Simulation summary

tetragonal Cu4GeP8 in I41/a, tetragonal by r²SCAN => conduction-band density-of-states effective mass 0.56 mₑ, effective conduction band density of states (300 K) 1.1e+19 cm^-3, splitting between the lowest and second-lowest conduction bands 0.16 eV, effective hole mass 0.93 mₑ, density of states effective mass of holes 3.5 mₑ, effective density of states at the valence band edge at 300 K 1.7e+20 cm^-3
orthorhombic MgCd2ZnO4 in Imma, orthorhombic by r²SCAN => conduction-band density-of-states effective mass 0.21 mₑ, effective conduction band density of states (300 K) 2.4e+18 cm^-3, splitting between the lowest and second-lowest conduction bands 3.61 eV, effective hole mass 0.98 mₑ, density of states effective mass of holes 2.8 mₑ, effective density of states at the valence band edge at 300 K 1.2e+20 cm^-3